DFT results

clean (001)-oriented C54 TiSi₂ surface, C atom (bonded to H and 2 O, and to Si of the surface) of intact adsorbed HCOOH, adsorbed at a surface density of 0.64 × 10¹⁴ per cm² by RPBE ΔSCF on r2SCAN+rVV10 geometries (remark: not checked against measurements; the thin slab distorts; the surface is metastable, as it has a lower form) → ΔBE(C 1s) vs. C bonded to H and 2 O in HCOOH(g) (adsorbate-free surface work function added) -4.72 eV
Mo(110) + 3.6 I nm⁻² (terrace), etch step *MoI + *I → MoI2(g) (the Mo is an adatom, and takes I from the terrace), lateral cell area of 1.12 nm² by r2SCAN+rVV10 (remark: other bonds change too) → molybdenum-iodine distance in the transition-state geometry, for the bond that forms 2.80 Å, Mo-I interatomic distance at the saddle point, shorter of two bonds the reaction breaks 3.01 Å, r‡(Mo-I), longer of two cleaved bonds 3.48 Å, lower-bound estimate of the imaginary harmonic frequency at the transition state 16 cm⁻¹